- Zr6GaAl5 [C2/m]: PBE calculated band gap 0.00 eV
- LaLuO3 [P3m1], +1.6% uniaxial strain along [0001]: AM05 strain energy 1.188 meV per atom, uniaxial stress σ (positive in tension) 1.739 GPa
- Ti2NbVO8 [Pmmm]: PBEsol (remark: doubtful: it includes the strain energy of another functional's geometry) formation enthalpy -2.79 eV atom⁻¹
- TaW2N3 [P-6m2], +1% uniaxial strain along [0001]: r2SCAN DOS near E_F (about ±0.4 eV) 0.375 states/eV per atom
- GdYFe2O6 [Pmc21]: PBE+U net spin moment 0.00 μB per atom
- ordered Hf0.5Zr0.5N [P-6m2], +1% uniaxial strain along [1-100], other dimensions held: optB86b-vdW (remark: doubtful) mean magnitude of the group velocity on the Fermi surface 4.597 10⁵ m/s
- ordered In2S1.5Te1.5 [C2/m]: PBE+D3(BJ) formation enthalpy -0.37 eV atom⁻¹
- ilmenite-type MnSnO3, +1.5% biaxial strain in the (0001) plane: LDA net spin moment 0.00 μB per atom
- Sc2BGe2 [I4/mmm]: WC average volume per atom 18.2 Å³/atom
- CdAl2GeO6 [R3]: SevenNet-l3i5 (machine-learned potential) bulk modulus K 188 GPa
- TaSiC2 [P3m1], P3m1 order with 38% unlike pairs: PET-OMat-S (machine-learned potential) formation enthalpy 0.04 eV atom⁻¹
- Fe3CoPdNi [Amm2], +1.5% uniaxial strain along [001]: PBEsol unit-cell edge length a 3.547 Å, length of lattice vector b 3.615 Å, c lattice constant 10.91 Å, theoretical density 9.296 g/cm3, mean nearest-neighbor separation 2.488 Å, shortest center-to-vertex distance in the Pd coordination polyhedron 2.532 Å